oxygen vacancy (V_O) in amorphous indium tin zinc oxide with In:Sn:Zn = 4:1:1, average over sites / HISS (remark: a learned potential made the glass; leaves out levels buried in the valence band, so may be too shallow; some of its traps are shallow in r2SCAN, and may ionise in a larger cell) / filled KS defect level referenced to the conduction-band minimum, charge 0 -1.22 eV